Calculated properties

According to HSE06 hybrid DFT, Mo on the Zn site (Mo$_\text{Zn}$) in Zn$_4$SeS$_3$ (P$\bar{4}$3m, cubic) (ordered alloy) has a nearest-neighbor Mo-S distance (charge state +2) of 2.31 Å, an off-center distance of the Mo dopant, charge state +2 of 0.04 Å, a nearest-neighbor Mo-S distance (charge state +1) of 2.37 Å, an off-center distance of the Mo dopant, charge state +1 of 0.20 Å, a nearest-neighbor Mo-S distance (charge state 0) of 2.41 Å and an off-center distance of the Mo dopant, charge state 0 of 0.27 Å.